Calculated properties

According to r2SCAN+rVV10, Bi$_{4}$Cd (R$\bar{3}$m) has a ΔE$_{f}$ of 0.1 eV/atom.
According to DFT (r2SCAN), Nb$_{3}$O$_{14}$Pr$_{3}$Sr$_{2}$ (C2) has a ΔE$_{f}$ of -3.3 eV/atom.
At the DFT (r2SCAN) level, B$_{11}$Be$_{3}$Na$_{9}$O$_{24}$ (R3) shows a ΔE$_{f}$ of -2.5 eV/atom.
Experimentally, MgTe (P63mc) has a formation enthalpy of -208 kJ/mol (wurtzite (B4), 298 K). According to r2SCAN+rVV10, wurtzite magnesium telluride (P6$_{3}$mc) has a ΔE$_{f}$ of -1.0 eV/atom.
At the r2SCAN+rVV10 level, AgMgNaPdSb$_{2}$ (Pmm2) shows a ΔE$_{f}$ of -0.4 eV/atom.
In the lab, WN (P-6m2) shows a formation enthalpy of -24.5 kJ/mol (δ, WC-type, 298 K). According to DFT (r2SCAN), δ-tungsten mononitride has a ΔE$_{f}$ of -0.2 eV/atom.
At the rev-vdW-DF2 level, SbSe (R$\bar{3}$m) shows a ΔE$_{f}$ of -0.2 eV/atom.
At the DFT (r2SCAN) level, Al$_{2}$Sb$_{4}$SnZn (I$\bar{4}$) shows a ΔE$_{f}$ of -0.2 eV/atom.
At the HSEsol level, Mg$_{2}$S$_{3}$Zn (Cmc2$_{1}$) shows a ΔE$_{f}$ of -1.4 eV/atom.
At the DFT (r2SCAN) level, B$_{4}$MgSc (P6/mmm) shows a ΔE$_{f}$ of -0.5 eV/atom.
At the hybrid DFT (HSE06) level, Hf$_{3}$O$_{8}$Pb (Pmmm) shows a ΔE$_{f}$ of -2.9 eV/atom.
According to r2SCAN+rVV10, BaPd$_{2}$Ra$_{7}$Te$_{2}$ (P2$_{1}$/m) has a ΔE$_{f}$ of -0.8 eV/atom.
According to DFT (r2SCAN), As$_{3}$GaO$_{12}$TiTl$_{2}$ (Cc) has a ΔE$_{f}$ of -1.6 eV/atom.
According to DFT (r2SCAN), Be$_{3}$F$_{3}$O$_{3}$Sc (R3) has a ΔE$_{f}$ of -3.3 eV/atom.
According to DFT (r2SCAN), B$_{6}$Sc$_{2}$Zn (Cmmm) has a ΔE$_{f}$ of -0.5 eV/atom.
According to DFT (r2SCAN), PtTl$_{2}$ (Fm$\bar{3}$m) has a ΔE$_{f}$ of -0.1 eV/atom.